{"compound": "YTaGe", "space_group": "I4/mmm", "system": "neutral Ta vacancy, 30-atom cell, from the pure elements", "method": "WC", "remark": "doubtful: it includes the strain energy of another functional's geometry", "formation energy [eV]": 2.28}
{"compound": "(100) AgAlMg2S4 surface", "space_group": "No. 121", "system": "5.7 Å thick film", "method": "r²SCAN+rVV10", "surface energy [J/m2]": 1.03}
{"compound": "(001) GeSi5 surface", "space_group": "No. 13", "system": "d_slab = 16.4 Å, hydrogen termination", "method": "HSE06", "remark": "doubtful: the cell's symmetry or starting geometry may have kept it from a lower structure", "computed band gap [eV]": 1.41}
{"compound": "(100) Cu2HfPd5 surface", "space_group": "No. 139", "system": "10.0 Å thick film", "method": "HSE06", "remark": "doubtful: it includes the strain energy of another functional's geometry", "surface energy [J/m2]": 1.68}
{"compound": "MgO4SnZn2", "space_group": "No. 25", "system": "neutral vacancy on the tin sublattice, 32-atom host supercell", "method": "MGGAC", "remark": "doubtful", "net spin moment of the cell [μB]": 0.444, "largest spin moment on one atom [μB]": 0.093}
{"compound": "PS4V", "space_group": "No. 2", "system": "neutral vacancy on the vanadium sublattice, 36-atom host supercell", "method": "N12", "remark": "doubtful: the cells may be in different spin or electronic states, so their differences needn't come from the stated change", "spin polarisation near the Fermi level [%]": -3.72, "net spin moment of the cell [μB]": 0.558, "largest spin moment on one atom [μB]": 0.393}
{"compound": "GeHf2O8Si", "space_group": "No. 65", "method": "PBEsol", "computed widest gap near the Fermi level [eV]": 1.560, "computed gap between filled and empty levels [eV]": 1.560}
{"compound": "TiMoC", "space_group": "I41md", "system": "W substituting for Mo, 1 in 10", "method": "PBEsol", "density of states within about 0.4 eV of the Fermi level [states/eV per atom]": 0.650}
{"compound": "(100) MoNiRu2 surface", "space_group": "No. 44", "system": "6.8 Å thick film", "method": "PBEsol", "surface energy [J/m2]": 3.10}
{"compound": "A15 V3Ir", "space_group": "Pm-3n", "system": "Pb substituting for Ir, 25% Pb", "method": "PBEsol+DMFT", "largest lasting moment of a d shell in the paramagnet [μB]": 0.216, "largest instantaneous moment of a d shell [μB]": 1.887}
{"compound": "Al3Pd4Ti", "space_group": "No. 166", "system": "zinc-for-aluminum substitution (site 1 of 2), substituted fraction x = 1/12", "method": "r2SCAN", "lattice constant a [Å]": 4.362, "lattice constant c [Å]": 21.25, "mean distance from the doped site to its 8 nearest neighbours [Å]": 2.708, "change in volume per atom [%]": -0.095}
{"compound": "cubic double perovskite strontium aluminum tantalate", "system": "indium-for-aluminum substitution, substituted fraction x = 1/4", "method": "HSE06", "remark": "doubtful", "computed widest gap near the Fermi level [eV]": 5.269}
{"compound": "AuCa2Pt", "space_group": "No. 225", "method": "vdW-DF-cx", "density of states within about 0.4 eV of the Fermi level [states/eV per atom]": 0.457}
{"compound": "NbPd2", "system": "(010)-oriented film, ~10 Å thick, outermost Pd replaced by Pt", "method": "LDA (VWN)", "computed band gap [eV]": 0.00}
{"compound": "Zr2AuZn", "space_group": "P4/mmm", "system": "(110) surface, 4.4 Å film", "method": "r2SCAN", "work function [eV]": 3.82}
{"compound": "BeS2Zn", "space_group": "No. 31", "method": "PBEsol", "static dielectric constant": 8.3}